Computed values

| compound | case | functional | remark | thermochemical threshold at 0 K [eV] |
|---|---|---|---|---|
| dissociation of an isolated IrClBr₂ molecule into IrBr₂ and Cl⁻ upon capture of a free electron | - | PBE0-D3(BJ)//ωB97X-D3(BJ) | not checked against measurements | -0.88 |
| dipolar dissociation (DD) channel e⁻ + BHI → I⁻ + [BH]⁺ + e⁻ (gas phase) | - | r²SCAN-D4//ωB97X-D3(BJ) | not checked against measurements | 9.73 |
| gas-phase dissociative ionization e⁻ + CuCp(CO) → Cu(CO)⁺ + Cp + 2 e⁻ | - | PBE0-D3(BJ)//ωB97X-D3(BJ) | not checked against measurements | 10.43 |
| the gas-phase ion-pair formation e⁻ + AlMe3(NCMe) → AlMe3⁻ + MeCN⁺ + e⁻ | NCMe: acetonitrile | PBE0-D3(BJ)//ωB97X-D3(BJ) | not checked against measurements | 12.52 |
| dissociation of an isolated CoOCl molecule into CoO and Cl⁻ upon capture of a free electron | - | ωB97M-V//ωB97X-D3(BJ) | not checked against measurements | 0.37 |
| gas-phase dissociative ionization e⁻ + EtSH → CH2SH⁺ + CH3 + 2 e⁻ | parent molecule: ethanethiol | r²SCAN-D4//ωB97X-D3(BJ) | not checked against measurements | 10.90 |
| dissociative electron attachment to gas-phase GeH₂(OH) forming OH⁻ and GeH₂ | - | ωB97M-V//ωB97X-D3(BJ) | not checked against measurements | 1.37 |
| gas-phase electron-impact dissociative ionization e + GaOF → GaO⁺ + F + 2e | - | r²SCAN-D4//ωB97X-D3(BJ) | not checked against measurements | 14.59 |
| the gas-phase ion-pair formation e⁻ + Ga(O2CH) → Ga⁺ + O2CH⁻ + e⁻ | - | CCSD(T)//ωB97X-D3(BJ) | not checked against measurements | 7.29 |
| dissociation of an isolated ClO₂F molecule into ClOF and O⁻ upon capture of a free electron | - | PBE0-D3(BJ)//ωB97X-D3(BJ) | not checked against measurements | 1.76 |
| the gas-phase ion-pair formation e⁻ + TeCl(NMe2) → TeCl⁻ + NMe2⁺ + e⁻ | - | B2GP-PLYP-D3(BJ)//ωB97X-D3(BJ) | not checked against measurements; a ground state's spin is unsure; the ion is taken intact, though it has a lower isomer | 8.55 |
| dissociation of an isolated AlH(SH) molecule into Al(SH) and H⁻ upon capture of a free electron | - | ωB97M-V//ωB97X-D3(BJ) | not checked against measurements | 0.86 |